| formula | symmetry | system | method | remark | result |
|---|---|---|---|---|---|
| gaseous Ru(chd)(CO)3⁻ | - | doublet, rearranged, anion of: tricarbonyl(1,3-cyclohexadiene)ruthenium | ωB97X-D3(BJ) | - | Hirshfeld partial charge on ruthenium 0.22 e; Hirshfeld spin population on the Ru atom 0.54 |
| Ruddlesden-Popper Sr2HfO4 | - | (001) film at +2% biaxial strain, space group P42/ncm, the ideal Ruddlesden-Popper cell's axes a ≤ b, single domain at 0 K and fixed strain | DFT (PBEsol) | not checked against measurements | isotropic average of the static dielectric tensor 22.5; static relative permittivity along the film normal 13.4; static ε_r (E ∥ a) 27.0; zero-frequency dielectric constant for E ∥ b 27.0; zero-frequency relative permittivity for E ∥ c 13.4 |
| hydrogen interstitial (H_i) in a-In-Ga-Zn-O with In:Ga:Zn = 3:1:2 | - | 168-atom supercell, sample 6, E_F at the CBM, referenced to ½H₂ | DFT (r2SCAN) | a learned potential made the glass; the activation energy is too high, to judge by measurements; the highest saddle's energy is only estimated; corrected for the glass's own relaxation | ΔE_f(min) + ΔE_m(long-range) for charge state +1 -0.20 eV |
| OH-terminated amorphous HfO₂ (6.7 OH nm⁻²) | - | reaction [C2F3O2]* + HfCp(NMe2)3 → NMe2* + [C2F3O2]Hf(C5H5)(NMe2)2* (HfCp(NMe2)3 = (cyclopentadienyl)tris(dimethylamido)hafnium) at a full inhibitor layer of CF3COOH (bound by CF3COOH + OH* → C2O2F3* + H2O; 4.2 per nm²), lateral cell area: 1.19 nm² | r2SCAN+rVV10 | not checked against measurements; one patch of a glass that a learned potential made | ΔE, separated reactants → adsorbed products -0.31 eV |
| ordered In₀.₁₂₅Al₀.₈₇₅N | Cm, monoclinic | Ruᵢ defect, alloy with an ordered atomic arrangement | DD-RSH-CAM | a lower state may be missing; less sure for a partly filled d or f shell; a charge may not be stable; not converged with the cell's size; this method missed its lab check | (−/2−) thermodynamic transition level above the valence band edge 5.16 eV; (−/2−) thermodynamic transition level below the conduction band edge 0.07 eV |
| clean (0001) surface of ruthenium | - | HfCl4 adsorbed on a full inhibitor layer of C6H6 (bound by C6H6 → C6H6*; 2.5 per nm²), less one molecule per cell,, 1.57 nm² surface unit cell, gas-phase pressure of 10 Pa | transition-state theory on rev-vdW-DF2//r2SCAN+rVV10 | not checked against measurements; the inhibitors move aside, over an unknown barrier; with estimated vibrations | base-10 logarithm of the equilibrium fractional coverage of the intact adsorbate at 250 °C, without reactions 0.0 |
| dissociation of GaH(OH₂) into Ga(OH₂) and H in the gas phase | - | - | ωB97M-V//ωB97X-D3(BJ) | not checked against measurements | bond dissociation energy at 0 K 2.87 eV |
| otherwise adsorbate-free Ge(001)-(2×1) | - | reaction Cl* + H* → HCl(g) (recombinative desorption) at the two atoms of one dimer (Ge-Cl and Sn-H), 2.56 nm² slab cell | r2SCAN+rVV10 | not checked against measurements | overall reaction energy, products separated 1.56 eV; E_rxn, adsorbed final state, no desorption 1.26 eV; desorption energy of the gaseous product 0.30 eV |
| [Bi(HO₂)₂(H₂O₂)(OH)(H₂O)](aq) | - | square pyramidal, singlet, ligand bound by 2 O and 1 OH, protonated at O ×3 and coordinated O; ligand, in any protonation state: peroxide | ωB97M-V/SMD//B3LYP-D4 with 12 explicit outer waters | - | sum of IAO charges on the outer-shell water molecules 0.01 e |
| F atom elimination from RuF₂(CO) upon gas-phase electron capture to leave the RuF(CO)⁻ anion | - | - | B2GP-PLYP-D3(BJ)//ωB97X-D3(BJ) | not checked against measurements | thermochemical threshold at 0 K 1.66 eV |
| N on S's site beside N on S's site in the same plane in free-standing monolayer 2H-WS2 | - | - | hybrid DFT (HSE06) | a lower bound, as the guest's own compounds aren't counted; not checked against measurements | formation energy of the neutral defect under W-rich conditions, with μ_N referenced to N₂ gas 1.16 eV; formation energy of the neutral defect under S-rich conditions, with μ_N referenced to N₂ gas 3.91 eV |
| Si–N bond cleavage in the silicon nitride cluster model Si(OH)₃-NH₂ by HF with HCl in aqueous solution | - | extra explicit H2O: 3, etchant: 1 mol/L, preassociated, mechanism: associative | ωB97M-V/SMD//B3LYP-D4 | this method missed its lab check | reactant complex (RC) electronic energy relative to infinitely separated reactants -102.5 kJ mol⁻¹; relative electronic energy of TS1 (Si–F formation and H transfer, separated reactants set to zero) -88.4 kJ mol⁻¹; electronic energy ΔE of the addition intermediate referenced to the free reactants -145.5 kJ mol⁻¹; electronic energy of the second transition state (Si–N bond breaking) with respect to the isolated reactants -109.7 kJ mol⁻¹; ΔE_elec of the product complex vs. separated reactants -193.0 kJ mol⁻¹ |
| amorphous hydrogenated silicon carbonitride (a-SiCN:H) containing 39 at.% hydrogen (Si₃₆N₂₂C₂₈H₅₄ model) | - | reaction Si-C + HCl → Si-Cl + H-C of one molecule with one Si-C bond, 2 typical bonds, averaged | r2SCAN on r2SCAN+rVV10 geometries | barely checked against measurements; the glass is a bond-switching model; probably about 0.2 eV too low, to judge by coupled cluster on molecules; many such bonds gave no path; the molecule may have easier ways to react | E_TS (vs. free gas + empty glass) 2.22 eV; energy barrier relative to the most stable pre-reaction complex at the bond 2.27 eV |
| gaseous HfCl3I | - | name: trichloroiodohafnium | ωB97M-V without VV10//ωB97X-D3(BJ) | - | dipole moment 0.35 D |
| aluminum nitride | - | Feᵢ defect | hybrid DFT (HSE06) | a lower state may be missing; less sure for a partly filled d or f shell; the host's gap may be too narrow; this method missed its lab check | (2+/+) thermodynamic transition level above the valence band edge 2.04 eV; (2+/+) thermodynamic transition level below the conduction band edge 3.56 eV; (+/0) thermodynamic transition level above the valence band edge 4.05 eV; (+/0) thermodynamic transition level below the conduction band edge 1.54 eV |
| amorphous indium gallium zinc oxide with an atomic ratio of In:Ga:Zn = 1:2:1 | - | In atom (bonded to 6 O; 3.93 Å from the defect) at interstitial H (charge -1; as H on metal; nearest metals In at 1.8 Å, Ga at 2.2 Å, Ga at 2.7 Å, Zn at 3.1 Å and In at 3.1 Å) | DFT (r2SCAN) | not checked against measurements; a learned potential made the glass; usually not the lowest form at this charge; without the cell's charged background, about 0.2 eV higher per unit of positive charge; with the core hole its sign may differ | initial-state In 1s core-level binding energy shift relative to the In average in the defect-free film 0.13 eV; defect-induced initial-state shift in the In 1s binding energy of the same atom 0.02 eV |
| a 4-atom Ni cluster on monolayer MoSe2 | - | - | r2SCAN+rVV10 | this method missed its lab check; reactions weren't searched for, so a lower one may exist | ΔE (surface-bond-breaking vs lowest-energy intact configuration) -1.92 eV |
| PtCaGe₂ | Immm, orthorhombic | r2SCAN-relaxed structure, a < b < c | DFT (r2SCAN) | - | average carrier speed at the Fermi level 6.37 ×10⁵ m/s |
| a-InGaZnO₄ | - | In atom (bonded to 4 O; to 5 O without the defect; 2.78 Å from the defect) at an O vacancy holding one H (charge +1; as H on metal; the missing O was bonded to 2 In, 1 Ga and 1 Zn; nearest metals In at 2.0 Å, Zn at 2.1 Å, Ga at 2.2 Å, In at 2.8 Å and Zn at 3.2 Å) | DFT (r2SCAN) | not checked against measurements; a learned potential made the glass; without the cell's charged background, about 0.2 eV higher per unit of positive charge; with the core hole its sign may differ | initial-state In 1s core-level binding energy shift relative to the In average in the defect-free film -0.03 eV; defect-induced initial-state shift in the In 1s binding energy of the same atom 0.39 eV |
| gas-phase DEA reaction e⁻ + AsI → As⁻ + I | - | - | ωB97M-V//ωB97X-D3(BJ) | not checked against measurements | thermochemical threshold at 0 K 1.20 eV |
| reaction Ti(CH3)2Cp2* + H* → Ti(CH3)2(Cp)* + CpH* on Si-terminated C54-TiSi2(111) | - | - | optB88-vdW//rev-vdW-DF2 | the same calculation in rev-vdW-DF2 missed its lab check; only an estimate, as no saddle converged | transition-state energy relative to the separately adsorbed reactants 2.07 eV |
| the gas-phase dissociative electron attachment e⁻ + HiPr-fmd → (CH3)2CHNHCHNC(CH3)2 + H⁻ | - | parent molecule: N,N'-diisopropylformamidine | PBE0-D3(BJ)//ωB97X-D3(BJ) | not checked against measurements | thermochemical threshold at 0 K 2.79 eV |
| cubic scandium(III) oxide | Ia3̄, cubic | F_O defect, charge -1, atom: F with 4 Sc at 2.14 to 2.60 Å and 4 O at 2.67 to 2.76 Å, part of the defect | DFT (r2SCAN) | - | net Bader charge on F in the ground state -0.84 e |
| amorphous Ta2O5 with 4.7 OH per nm² | - | surface O atom (bonded to Ta, and to Al of the adsorbate; 1.2 Å below the adsorbate-free surface's top heavy atom) beside the adsorbed product of the step O-H* + AlMe3 → O-AlMe2* + CH4, coverage 0.79 per nm² | PBEsol ΔSCF on r2SCAN+rVV10 geometries | its lab check passed, but had no case like this; one small patch, and a learned potential made the glass; the surface is metastable, as it has a lower form; the product may have lower forms | oxygen 1s ionisation energy referred to the adsorbate-free surface's vacuum level after calibration against a single measured line 534.71 eV; O 1s relative binding energy (substrate line set to zero) -0.63 eV |